hydroxylated monoclinic HfO2(001) surface (7.6 bridging OH/nm²), surface O atom (bonded to 2 Hf, and to Hf of the adsorbate; 0.2 Å below the adsorbate-free surface's top heavy atom) beside the adsorbed product of the step O-H* + (O)2Hf(NMe2)2* → (O)3Hf(NMe2)* + HNMe2 (earlier: Hf(NMe2)4 binds at O-H and loses NMe2 as HNMe2, then the grafted group loses NMe2 as HNMe2 to another O-H), 0.95 nm⁻² coverage
functional: HSE06 ΔSCF on r²SCAN+rVV10 geometries
remark: its lab check passed, but had no case like this; the product may have lower forms
core-level O 1s binding energy (from the vacuum level of the adsorbate-free surface, calibrated to one measured line): 535.51 eV
core-level O 1s binding-energy shift (relative to the substrate's own line): 0.20 eV

bixbyite In2O3 (Ia-3), N on O's site next to Zn on In's site, charge -1, spin 1/2, on the In site with 6 O at a mean 2.19 Å, about C1 symmetry, nucleus: O with 1 Zn at 2.07 Å and 3 In at 2.18 to 2.24 Å, 2.92 Å from the atom with the most spin
functional: r²SCAN on HSE06 geometries
quadrupole coupling eQVzz/h of ¹⁷O: 1.74 MHz
net spin on the atom (in its Voronoi cell): 0.029 electrons

monoclinic zirconium(IV) oxide (P2_1/c), Ge–Hf complex (Ge_Zr–Hf_Zr), charge -2, atom: Hf with 7 O at 2.05 to 2.26 Å, part of the defect
functional: PBEsol ΔSCF on r²SCAN geometries
remark: such values missed their lab check, which had only other elements; the frozen core may make Hf's shifts 10 to 20% too large
core-level Hf 4f binding-energy shift (relative to Hf on Zr's site at charge 0): -0.40 eV

reaction Ru(CH2CHCHCH2)(PhEt)* → Ru(CH2CHCCH2)(PhEt)* + H* on Ru(10-15) precovered with 5.9 CO per nm², 1.69 nm² cell, PhEt: ethylbenzene
functional: harmonic transition-state theory on RPBE//rev-vdW-DF2
remark: an adsorbed state may be short-lived; may be too fast, as any rise to the separated fragments isn't counted
log10 of the forward rate constant in s⁻¹ (200 °C): 5.6
log10 of the forward rate constant in s⁻¹ (300 °C): 6.8
log10 of the forward rate constant in s⁻¹ (400 °C): 7.7

amorphous InZnO_x (In/Zn = 1/2), Zn atom (neighbours O at 1.96, 1.98, 2.12 and 2.23 Å; H at 1.81 Å; nearest metal Zn at 2.68 Å; 1.81 Å from the defect) at an O vacancy with one H 4.2 Å away (charge -1; as H on metal; the missing O was bonded to 2 In and 2 Zn; the metals nearest to the vacant site are In at 1.6 Å, Zn at 2.0 Å, Zn at 2.5 Å, In at 3.1 Å and Zn at 3.3 Å)
functional: r2SCAN meta-GGA
remark: such values missed their lab check; a learned potential made the glass; it may ionize in a larger cell; metals trap two of the electrons, and in HSE06 such forms are almost never as stable as charge +1
quadrupole coupling C_Q of ⁶⁷Zn: -17.7 MHz
field-gradient asymmetry η: 0.39

zinc-blende ZnS (F-43m), Pb on Zn's site, net spin 0 μB at charge +2 and 1 μB at charge +1
functional: HSE06 hybrid DFT
remark: such energies were too low in their lab check
vertical emission energy if radiative (electron capture at charge +2): 2.12 eV
vertical photoionization energy (electron release from charge +1): 3.24 eV
vertical emission energy if radiative (hole capture at charge +1): 0.14 eV
vertical photoionization energy (hole release from charge +2): 1.26 eV

gaseous MoO2H(iPr-amd)⁻, doublet, anion of: (N,N'-diisopropylacetamidinato)hydridodioxomolybdenum
functional: ωB97X-D3(BJ)
Mo-O distance (center to ligand): 1.722 Å
Mo-H distance (center to ligand): 1.725 Å
shortest Mo-N distance (center to ligand): 2.257 Å
longest Mo-N distance (center to ligand): 2.279 Å
smallest H-Mo-N angle: 90 degrees
largest H-Mo-N angle: 91 degrees

molybdenum (Im-3m), pair of substitutional manganese atoms on the Mo sublattice, 108-site supercell, 3.11 Å apart on lattice sites 3.15 Å apart, 4 shared host neighbours, parallel moments
functional: RPBE on rescaled r²SCAN geometries
remark: the same calculation in r2SCAN missed its lab check on indium's pairs in Cu and Ag; the functionals find different magnetic states
binding energy (positive if they attract): -0.023 eV

wurtzite Al0.67Sc0.33N(0001) capacitor with Ru(0001) electrodes under short-circuit boundary conditions, 8 cation planes thick, ordered alloy with zigzag chains of the rarer cation, hcp Ru strained to fit the film, abrupt single-domain model, with 1 N added for each outermost cation at its top interface, polarized away from the top interface
functional: PBEsol on r²SCAN+rVV10 geometries
remark: not checked against measurements
out-of-plane electric field in the film (negative if it opposes the polarization): -4.5 MV/cm

wurtzite zinc monoxide, Ag–Ga complex (Ag_Zn–Ga_Zn), charge +1, spin 1/2, about C1 symmetry, nucleus: Zn with 4 O at 1.96 to 1.99 Å, 3.07 Å from the atom with the most spin
functional: DD-PBE0 on HSE06 geometries
remark: the isotropic part lacks core polarization
isotropic ⁶⁷Zn hyperfine coupling a: -5.59 MHz
axial ⁶⁷Zn hyperfine coupling b (A∥ = a + 2b): 0.81 MHz

amorphous In-Ga oxide (In:Ga = 2:1), Ga atom (bonded to 4 O; to 5 O without the defect; 2.29 Å from the defect) at an O vacancy (charge 0; the missing O was bonded to 3 In and 1 Ga; nearest metals In at 2.0 Å, In at 2.1 Å, In at 2.1 Å, Ga at 2.3 Å and Ga at 4.0 Å)
functional: LAK on r²SCAN geometries
remark: such values missed their lab check; a learned potential made the glass; it may ionize in a larger cell
quadrupole coupling C_Q of ⁷¹Ga: 19.6 MHz

polar Pca2₁ Hf0.5Zr0.5O2 with cation-site fractions of 3.12% Al and 3.12% P, zero stress, one Hf15Zr15AlPO64 special quasirandom structure (SQS)
functional: r²SCAN+rVV10
remark: not checked against measurements
lattice constant a: 5.276 Å
lattice constant b: 5.038 Å
lattice constant c: 5.055 Å

gas-phase ion-pair formation e⁻ + LaCl2(OEt) → LaCl2⁺ + OEt⁻ + e⁻
functional: B2GP-PLYP-D3(BJ)//ωB97X-D3(BJ)
remark: not checked against measurements
thermochemical threshold energy at 0 K: 9.31 eV

five-coordinate site of ScF3(100), ligand transfer F* + SiBr4 → Br* + SiFBr3, which hands Br to a top Sc atom (originally bonded to 5 F), A = 1.62 nm² per surface cell
functional: transition-state theory on RPBE//r²SCAN+rVV10
remark: r2SCAN+rVV10 missed its lab check on barriers; this method's largest rise lies between other states
log10 of the rate of crossing the barrier in s⁻¹ (from the gas at 1 Torr, per free site, 150 °C): -9.2
log10 of the rate of crossing the barrier in s⁻¹ (from the gas at 1 Torr, per free site, 250 °C): -7.5
log10 of the rate of crossing the barrier in s⁻¹ (from the gas at 1 Torr, per free site, 350 °C): -6.2

amorphous GaZnO_x (Ga/Zn = 5/1), O atom (of those within 4 Å) whose 1s level changes most at an O vacancy holding one H (charge +1)
functional: LAK ΔSCF on r²SCAN geometries
remark: not checked against measurements; a learned potential made the glass; without the cell's charged background, about 0.2 eV higher per unit of positive charge; some sites include a lasting rearrangement of the glass
core-level O 1s binding-energy shift (relative to its element's mean in the defect-free film, mean over 24 sites): 0.07 eV
core-level O 1s binding-energy shift (relative to its element's mean in the defect-free film, lowest of 24 sites): -1.25 eV
core-level O 1s binding-energy shift (relative to its element's mean in the defect-free film, highest of 24 sites): 1.10 eV
core-level O 1s binding-energy shift (relative to its element's mean in the defect-free film, mean over the 9 sites where it's bonded to 2 Ga and 1 Zn): -0.07 eV
core-level O 1s binding-energy shift (relative to its element's mean in the defect-free film, mean over the 12 sites where it's bonded to 3 Ga): 0.31 eV

3-atom Ag cluster on the β-Si3N4(10-10) surface terminated by 4.5 NH2 and 4.5 NH per nm², lowest-energy structure found, unreacted with the surface
functional: r²SCAN+rVV10
remark: this method missed its lab check
binding energy per atom against isolated adatoms (positive if bound): 1.08 eV
energy per atom relative to the bulk metal: 1.37 eV
binding energy per atom against free atoms (positive if bound): 1.80 eV

atomic hydrogen (one atom) on freestanding 1L 1H-MoS2 with one vacancy in the top S sublayer, at the transition state for permeation
functional: r²SCAN+rVV10
deformation energy of the sheet: 0.36 eV
net spin moment: 1 μB
size of the largest atomic moment that opposes the main one (in its PAW sphere): 0.15 μB
size of the largest atomic moment (in its PAW sphere): 0.56 μB

Ba-substituted polar orthorhombic HfO2 with Ba on 6.25% of cation sites and 3.12% of the O sites vacant to compensate it, Hf30Ba2O62 SQS supercell, one configuration, matched to the polar phase's (111) plane at -2% biaxial strain, own lowest-energy orientation
functional: HSE06 on r²SCAN+rVV10 geometries
remark: not checked against measurements
computed band gap (counting any defect levels): 5.46 eV

HfSiO4 (I41/amd), Al on Si's site next to Si on Hf's site, in its lowest form at each charge
functional: HSE06 hybrid DFT
remark: the pair may not be bound; not checked against measurements
change in formation energy at a hydrostatic volume change of -1.5% (charge -3, Fermi level at the valence band top): 363 meV
change in formation energy at a hydrostatic volume change of +1.5% (charge -3, Fermi level at the valence band top): -387 meV
change in formation energy at -2% biaxial strain in the (001) plane (charge -3, Fermi level at the valence band top): 434 meV
change in formation energy at +2% biaxial strain in the (001) plane (charge -3, Fermi level at the valence band top): -562 meV
change in formation energy at -1% strain under uniaxial stress along [100] in the most favourable orientation (charge -3, Fermi level at the valence band top): 104 meV
change in formation energy at +1% strain under uniaxial stress along [100] in the most favourable orientation (charge -3, Fermi level at the valence band top): -130 meV

iridium (Fm-3m), surface step with line direction [1-12] on the (110) plane, Ir atom coordinated by 6 atoms within 3.25 Å, non-reconstructed (7 5 -1) vicinal with single-height steps separating terraces of width 6.6 Å
functional: DFT (PBEsol)
outward displacement from the bulk site (normal to the vicinal surface): -0.20 Å
mean change in its bond lengths from the bulk: -3.8 %
centre of its occupied d states (relative to the Fermi level): -2.83 eV

amorphous GaZnO_x (Ga/Zn = 1/2), O atom (bonded to 1 Ga and 3 Zn; 3.56 Å from the defect) at an O vacancy with one H 4.0 Å away (charge -1; as H on metal; the missing O was bonded to 1 Ga and 2 Zn; the metals nearest to the vacant site are Zn at 1.4 Å, Zn at 1.7 Å, Ga at 2.1 Å, Ga at 3.1 Å and Zn at 3.2 Å)
functional: HSE06 on r²SCAN geometries
remark: such values missed their lab check; a learned potential made the glass; metals trap two of the electrons, and in HSE06 such forms are almost never as stable as charge +1
quadrupole coupling C_Q of ¹⁷O: 2.88 MHz

Ga in place of one Si atom 1.9 Å below the Co/Si-terminated CoSi2(110) surface
functional: r²SCAN+rVV10 on rescaled rev-vdW-DF2 geometries
remark: the same calculation in rev-vdW-DF2 missed its lab check on pure metals
substitution energy (Ga taken from gaseous GaH3 minus 3/2 H2, Si returned to solid Si): -0.83 eV
segregation energy (from the like site 3.8 Å deep, negative if this site is favored): 0.05 eV

unmodified NiAl (110) surface, ordered monolayer of the thiol C6H6S (R-SH → RS* + ½ H2, R = phenyl)
functional: BEEF-vdW on rev-vdW-DF2 geometries
remark: this kind of calculation missed its lab check
packing density with the lowest energy per molecule (out of 3.46 and 4.33): 3.46 molecules/nm²

zincblende gallium monoarsenide, Zn–vacancy complex (Zn_Ga–Va_As), total magnetic moment 1 μB for q = +1 and 0 μB for q = 0, metastable configuration at q = 0
functional: DD-r²SCAN + one-dimensional multiphonon theory with HSE06 coupling
remark: one charge is never the lowest (negative U); one vibration describes it poorly; such values missed their lab check badly, and real capture can be far faster
direct multiphonon capture cross-section at 300 K (hole capture at charge 0): 4.6e-17 cm²

the Si-terminated fluorite CoSi2(111) / 4 atomic planes of hcp Ti(0001) / Si-terminated fluorite CoSi2(111) junction, listed from the bottom up, matched at 7:12:7 surface cells, strained by up to 1.5%, each crystal's close-packed rows turned from the last one's by 11° then 11°, the two leads aligned
functional: LDA + Landauer transport
remark: the same calculation in r2SCAN missed its lab check on sharp joins of pure metals; an idealized interface; a layer is distorted or partly rebuilt; its magnetic state is unsure
specific resistance: 3.33 fΩ m²
mean electron reflection probability: 73.4 %
Landauer conductance per area: 0.2203 ×10¹⁵ S/m²

moly disilicide (I4/mmm), diffusion of interstitial Cl, via a kick-out step in which Cl replaces a lattice Si atom
functional: RPBE on rescaled r²SCAN geometries
remark: not checked against measurements
migration barrier for diffusion within the (001) plane (without zero-point energy): 1.30 eV
migration barrier for diffusion within the (001) plane (with zero-point energy from r2SCAN): 1.27 eV

Ge (Fd-3m) with Mg on 3.12% of the Ge sites (1.4×10²¹ cm⁻³), periodic array of neutral dopants, at the undoped r2SCAN lattice, site symmetry -43m
functional: r2SCAN meta-GGA
remark: not checked against measurements
mean nearest-neighbor distance of Mg: 2.554 Å
displacement of Mg from the lattice site: 0.00 Å
mean nearest-neighbor distance of the replaced atom in the undoped host: 2.458 Å

gaseous MnCp(CO)(CNMe), name: carbonyl(cyclopentadienyl)(methyl isocyanide)manganese
functional: binary-encounter-Bethe (BEB) theory on Hartree-Fock orbitals with an ωB97M-V threshold
remark: not checked against measurements; a ground state's spin is unsure
peak total electron-impact ionization cross section: 23.0 Å²
electron energy at the peak of the ionization cross section: 82 eV

ZB indium monophosphide, Cr-on-In substitution (Cr_In), net magnetization 2 μB (q = +1), 3 μB (q = 0)
functional: r2SCAN meta-GGA
remark: may be a broken-symmetry spin state; such values missed their lab check
emission width at 0 K (electron capture at charge +1): 0.15 eV

NH2NH adsorbed on Rh(111) precovered with 1.9 (EtCp) per nm², 1.57 nm² cell
functional: r²SCAN+rVV10//rev-vdW-DF2
remark: the same calculation in rev-vdW-DF2 missed its lab check on clean surfaces; the slab's lower magnetic state isn't used
formation energy (against NH3(g) and H2(g)): 1.03 eV

2H-aluminium nitride, Sc–vacancy complex (Sc_Al–Va_Al), charge -2, spin 1/2, about C1 symmetry, nucleus: N with 4 Al at 1.88 to 1.90 Å, 2.89 Å from the atom with the most spin
functional: PBEsol on HSE06 geometries
isotropic ¹⁴N hyperfine coupling a: 2.66 MHz
axial ¹⁴N hyperfine coupling b (A∥ = a + 2b): 1.90 MHz
quadrupole coupling eQVzz/h of ¹⁴N: 0.03 MHz
net spin on the atom (in its Voronoi cell): 0.035 electrons

aqueous cleavage of the Si-Si bond of Si(OSiH3)2(SiH3)-SiH3 (a cluster model of silicon under its native oxide) by F⁻, with 3 extra explicit water molecules and 1 M etchant, via an associative route
functional: ωB97M-V/C-PCM//B3LYP-D4
remark: this method missed its lab check; no saddle was found, so a constrained structure stands in for it; in ωB97M-V/SMD it lies below a neighboring minimum, so is no barrier from that side
Gibbs energy of the first transition state relative to the separated reactants (Si-F forms, 25 °C): 20.1 kJ/mol